First-principles data

Q: What does r²SCAN+rVV10 give for the reaction O-[C4H12NSi]* + TiCl4 → O-TiCl3* + [C4H12NSi]Cl at a full inhibitor layer of bis(dimethylamino)dimethylsilane (bound by SiMe2(NMe2)2 + H* → SiC4H12N* + C2H7N; 2.1 per nm²) on amorphous SiO$_2$ with 4.1 OH/nm² (A = 1.45 nm² per cell) (remark: not checked against measurements; one patch of a glass that a learned potential made; the slab has a lower form)?
A: The apparent activation energy relative to the separated reactants is 0.98 eV, the activation barrier from the adsorbed state is 1.67 eV, the reaction energy with the products still adsorbed, referenced to the separated reactants is 0.16 eV and the energy of the separated products relative to the separated reactants is 0.12 eV.